Computed values

LaPtAuAl<sub>5</sub> (space group Imm2)
functional: r2SCAN meta-GGA
average DOS within approximately ±0.2 eV of the Fermi level: 0.279 states/eV per atom

La4BBrCl4 (space group C2/m), (100) surface, 8.6 Å film
functional: DFT (PBEsol)
average DOS within approximately ±0.2 eV of the Fermi level: 0.452 states/eV per atom

Fe<sub>2</sub>Ir (space group C2/m)
functional: DFT (PBEsol)
remark: doubtful: it relaxed to a cell whose proportions differ from the given one's by over 8%
average DOS within approximately ±0.2 eV of the Fermi level: 1.125 states/eV per atom
spin polarisation in the vicinity of the Fermi level: 4.21 %
largest local spin magnetic moment μ<sub>spin</sub>: 2.262 μB

Y<sub>2</sub>Pt<sub>6</sub>P (space group R-3m), (10-11) surface, film thickness 14.0 Å
functional: HISS
average DOS within approximately ±0.2 eV of the Fermi level: 0.285 states/eV per atom

Be2Hf (space group P6/mmm)
functional: TM
average DOS within approximately ±0.2 eV of the Fermi level: 0.520 states/eV per atom
mean Fermi velocity ⟨v<sub>F</sub>⟩: 5.165 10⁵ m/s

Mg<sub>2</sub>Hf<sub>2</sub>Ti (space group I4/mmm), (1 1 0) surface, film thickness 6.4 Å
functional: r2SCAN meta-GGA
average DOS within approximately ±0.2 eV of the Fermi level: 1.213 states/eV per atom

TiVCrMn (space group F-43m)
functional: r2SCAN meta-GGA
average DOS within approximately ±0.2 eV of the Fermi level: 1.096 states/eV per atom
mean Fermi velocity ⟨v<sub>F</sub>⟩: 3.817 10⁵ m/s

CrIr (space group P-6m2), (11-20) surface, film thickness 12.0 Å
functional: r2SCAN meta-GGA
remark: doubtful: the cells may be in different spin or electronic states, so their differences needn't come from the stated change
average DOS within approximately ±0.2 eV of the Fermi level: 0.977 states/eV per atom

RuRh<sub>2</sub>Pt (space group I4/mmm)
functional: DFT-LDA
average DOS within approximately ±0.2 eV of the Fermi level: 1.141 states/eV per atom
mean Fermi velocity ⟨v<sub>F</sub>⟩: 4.624 10⁵ m/s

CsBiN (space group C2/m), (0 1 0) surface, film thickness 8.1 Å
functional: HSE12s+SOC
average DOS within approximately ±0.2 eV of the Fermi level: 0.500 states/eV per atom

TaW2Mo (space group Immm)
functional: DFT (PBEsol)
average DOS within approximately ±0.2 eV of the Fermi level: 0.404 states/eV per atom
mean Fermi velocity ⟨v<sub>F</sub>⟩: 7.705 10⁵ m/s
G<sub>Hill</sub>: 128.7 GPa
isotropic Young's modulus in the Voigt–Reuss–Hill (VRH) scheme: 335.5 GPa
isotropic Poisson ratio (VRH): 0.304
polycrystalline longitudinal elastic wave velocity v<sub>l</sub>: 5.223 km/s

LaRuFeP<sub>2</sub> (space group I-4m2), (1 0 0) surface, film thickness 5.9 Å
functional: DFT (PBEsol)
average DOS within approximately ±0.2 eV of the Fermi level: 0.977 states/eV per atom

Zr<sub>2</sub>TiVC<sub>4</sub> (space group R3m), (11-20) surface, film thickness 7.9 Å
functional: HSE06 hybrid DFT
average DOS within approximately ±0.2 eV of the Fermi level: 0.209 states/eV per atom

BaPdIn (space group C2/m), (010) surface, 9.5 Å film
functional: DFT (PBEsol)
average DOS within approximately ±0.2 eV of the Fermi level: 0.678 states/eV per atom

Fe<sub>5</sub>CoPt<sub>4</sub> (space group Pmmm)
functional: optB88-vdW
average DOS within approximately ±0.2 eV of the Fermi level: 0.784 states/eV per atom
spin polarisation in the vicinity of the Fermi level: -46.21 %
largest local spin magnetic moment μ<sub>spin</sub>: 2.829 μB

Ca<sub>4</sub>Se<sub>3</sub> (space group R-3m), (10-11) surface, film thickness 7.1 Å
functional: r2SCAN meta-GGA
remark: doubtful
average DOS within approximately ±0.2 eV of the Fermi level: 0.438 states/eV per atom

Ti2WB2 (space group P4/mbm), (100) surface, 6.0 Å film
functional: r2SCAN meta-GGA
average DOS within approximately ±0.2 eV of the Fermi level: 0.639 states/eV per atom

Ta4Mn (space group I4/m), (101) surface, 8.6 Å film
functional: r2SCAN meta-GGA
average DOS within approximately ±0.2 eV of the Fermi level: 0.896 states/eV per atom

Sc4ZrRh (space group C2/m), (110) surface, 12.6 Å film
functional: r2SCAN meta-GGA
average DOS within approximately ±0.2 eV of the Fermi level: 1.054 states/eV per atom

Ti4CO5 (space group C2/m), (100) surface, 12.2 Å film
functional: LDA+U
average DOS within approximately ±0.2 eV of the Fermi level: 0.324 states/eV per atom

TiRu<sub>2</sub>Ge, film, in (110) orientation,, ≈8 Å thick, Ge → Pb substitution at the outermost Ge sites
functional: optB86b-vdW
average DOS within approximately ±0.2 eV of the Fermi level: 0.652 states/eV per atom

A15 chromium, (0 0 1) surface, film thickness 10.7 Å
functional: DFT-LDA
average DOS within approximately ±0.2 eV of the Fermi level: 1.175 states/eV per atom

Pd<sub>2</sub>Au<sub>4</sub>In<sub>3</sub>, film, in (001) orientation,, approximately 8 Å thick, indexed in the ordered unit cell, with Sn on the outermost In sites
functional: sX-LDA
average DOS within approximately ±0.2 eV of the Fermi level: 0.298 states/eV per atom

CoCuAl (space group P2<sub>1</sub>/m), (1 0 0) surface, film thickness 11.5 Å
functional: r2SCAN meta-GGA
average DOS within approximately ±0.2 eV of the Fermi level: 0.458 states/eV per atom
spin polarisation in the vicinity of the Fermi level: -33.43 %
largest local spin magnetic moment μ<sub>spin</sub>: 1.811 μB

Sc5HfN6 (space group C2/m), (010) surface, 4.7 Å film
functional: r2SCAN meta-GGA
average DOS within approximately ±0.2 eV of the Fermi level: 0.223 states/eV per atom

NbRuRhAl (space group P4mm), (110) surface, 6.3 Å film
functional: r²SCAN+SOC
average DOS within approximately ±0.2 eV of the Fermi level: 0.527 states/eV per atom

TiSn<sub>2</sub> (space group Fddd), (0 1 0) surface, film thickness 7.3 Å
functional: GAM
average DOS within approximately ±0.2 eV of the Fermi level: 0.844 states/eV per atom

HfCo<sub>4</sub>Ge<sub>6</sub> (space group I-42m), (1 0 0) surface, film thickness 9.2 Å
functional: HSE03
average DOS within approximately ±0.2 eV of the Fermi level: 0.328 states/eV per atom

Rb<sub>4</sub>Hg<sub>2</sub>O (space group C2/m), (0 1 0) surface, film thickness 4.2 Å
functional: r2SCAN meta-GGA
average DOS within approximately ±0.2 eV of the Fermi level: 0.637 states/eV per atom

ScAu8Ag2, (100) film, about 14 Å thick (on the ordered crystal's own axes), with Cu for the outermost Ag
functional: HSE06 hybrid DFT
remark: doubtful
average DOS within approximately ±0.2 eV of the Fermi level: 0.223 states/eV per atom

CaLaPd<sub>2</sub>As<sub>2</sub> (space group P-3m1), (11-20) surface, film thickness 8.6 Å
functional: HSE06 hybrid DFT
average DOS within approximately ±0.2 eV of the Fermi level: 0.495 states/eV per atom

Sc4In2O (space group I4/mmm), (001) surface, 22.6 Å film
functional: DFT (PBEsol)
average DOS within approximately ±0.2 eV of the Fermi level: 0.511 states/eV per atom